First-principles data

| crystal | symmetry | case | theory | remark | result |
|---|---|---|---|---|---|
| 4H-SiC | - | Nb dopant on a C site, 4H polytype, quasi-cubic (k) C site, charge +1, Nb relaxed off the site, no free-carrier scattering, averaged over directions | HSE06 (partly with r²SCAN force constants) + T-matrix and Boltzmann transport | the same calculation in r2SCAN missed its lab check on dopants that give free carriers; the defect's scattering is probably a little low; rough, as it's largely extrapolated to long waves; from a small supercell, whose images affect the defect strongly | lattice thermal conductivity at 300 K for a defect concentration of 1 × 10²¹ cm⁻³ 51.8 W/mK |
| α-Ga$_2$O$_3$ | - | In dopant on a Ga site, neutral, averaged over directions | HSE06 (partly with r²SCAN force constants) + T-matrix and Boltzmann transport | the same calculation in r2SCAN missed its lab check | κ$_{ph}$ (T = 300 K, n$_{def}$ = 1 × 10¹⁷ cm⁻³) 14.7 W/mK; κ$_{lat}$(300 K) at a defect concentration of 1×10¹⁸ cm⁻³ 14.7 W/mK; κ$_{lat}$(300 K) at a defect concentration of 1×10¹⁹ cm⁻³ 14.6 W/mK; phonon thermal conductivity at 300 K and a defect density of 1 × 10²⁰ cm⁻³ 14.0 W/mK; lattice thermal conductivity at 300 K for a defect concentration of 1 × 10²¹ cm⁻³ 11.2 W/mK |
| cubic diamond (C) | - | substitutional Mo dopant, charge +1, 1 unpaired electron, no free-carrier scattering | HSE06 (partly with r²SCAN force constants) + T-matrix and Boltzmann transport | the same calculation in r2SCAN missed its lab check on dopants that give free carriers; leaves out scattering by the defect's spin or reorientation; rough, as it's largely extrapolated to long waves; rough, as its electronic state depends on the k-points | lattice thermal conductivity at 300 K for a defect concentration of 1 × 10²¹ cm⁻³ 61.5 W/mK |
| ZnInGaO4 | R3m | V on Zn's site, ordered model, charge +3, no free-carrier scattering, averaged over directions | PBEsol (partly with r²SCAN force constants) + T-matrix and Boltzmann transport | the same calculation in r2SCAN missed its lab check on dopants that give free carriers; the defect's scattering is probably a little low; the real, disordered material conducts heat much less well | κ$_{ph}$ (T = 300 K, n$_{def}$ = 1 × 10¹⁷ cm⁻³) 23.2 W/mK; κ$_{lat}$(300 K) at a defect concentration of 1×10¹⁸ cm⁻³ 23.1 W/mK; κ$_{lat}$(300 K) at a defect concentration of 1×10¹⁹ cm⁻³ 21.9 W/mK; phonon thermal conductivity at 300 K and a defect density of 1 × 10²⁰ cm⁻³ 16.8 W/mK; lattice thermal conductivity at 300 K for a defect concentration of 1 × 10²¹ cm⁻³ 9.03 W/mK |
| w-InN | - | averaged over directions | PBEsol (partly with r²SCAN force constants) + Boltzmann transport (3- and 4-phonon scattering) | the host's gap nearly or wholly closes in this functional; only informally compared with measurements | isotopically pure lattice thermal conductivity at 300 K 114 W/mK |
| alpha-Al2O3 | R-3c | Mg on Al's site, charge -1, no free-carrier scattering, 1e20 defects/cm³, averaged over directions | HSE06 (partly with r²SCAN force constants) + T-matrix and Boltzmann transport | the same calculation in r2SCAN missed its lab check on dopants that give free carriers | lattice thermal conductivity κ$_L$ at 300 K in the mass-only approximation for defect scattering 37.3 W/mK |
| BN | F$\bar{4}$3m | P dopant on a B site, charge +1, 1 unpaired electron, no free-carrier scattering, 1e20 defects/cm³ | HSE06 (partly with r²SCAN force constants) + T-matrix and Boltzmann transport | the same calculation in r2SCAN missed its lab check on dopants that give free carriers; the defect's scattering is probably a little low; leaves out scattering by the defect's spin or reorientation | k$_L$ (T = 300 K, boundary scattering length 20 nm) 57.8 W/mK; k$_L$ (T = 300 K, boundary scattering length 100 nm) 145 W/mK; k$_L$ (T = 300 K, boundary scattering length 1000 nm) 294 W/mK |
| hexagonal GaN | - | Li interstitial defect, charge +1, no free-carrier scattering, 1e20 defects/cm³, averaged over directions | PBEsol (partly with r²SCAN force constants) + T-matrix and Boltzmann transport | the same calculation in r2SCAN missed its lab check on dopants that give free carriers; the defect's scattering is probably a little low | κ$_{lat}$ at 300 K with defect-induced IFC changes alone (defect mass set to zero) 154 W/mK |